| Formula | Symmetry | Case | Functional | Remark | Configurational energy (P4mm ordering taken as zero) [meV atom⁻¹] |
|---|---|---|---|---|---|
| orthorhombic ordered Cs0.5K0.5NaTe | Pmma, #51 | - | MACE-MPA-0 (machine-learned potential) | - | -1.299 |
| tetragonal ordered Ta0.5Nb0.5W0.5Mo0.5 | P4/nmm, #129 | - | LAK | doubtful: it includes the strain energy of another functional's geometry | 1.810 |
| monoclinic ordered SrMgSi0.5Ge0.5 | P21/m, #11 | - | r2SCAN+SOC | doubtful: it includes the strain energy of another functional's geometry | -0.020 |
| tetragonal MgTaPtAu | I-4m2, #119 | - | PBEsol | doubtful | 10.36 |
| monoclinic ZrV2WN2 | P21/m, #11 | - | HSE06 | doubtful: it includes the strain energy of another functional's geometry | -100.0 |
| monoclinic LuScNb2Si2 | P21/m, #11 | - | PET-OMAD-S (machine-learned potential) | doubtful: the cells may differ in a second way, such as a distortion that only some of them made, so their differences needn't come from the stated change | -3.310 |
| Tl2Ag2SeS | Pmma | - | HSE06 | doubtful: it includes the strain energy of another functional's geometry | 0.873 |
| Ti3RuCoCu | I4/mmm | I4/mmm order with 80% unlike pairs | r2SCAN | doubtful: it includes the strain energy of another functional's geometry | -26.96 |
| Cs2Ca2PAs | P21/m | - | PBEsol | - | -0.486 |
| Ca2AlGaN2 | I-4m2 | - | HSE06 | doubtful: it includes the strain energy of another functional's geometry | 3.370 |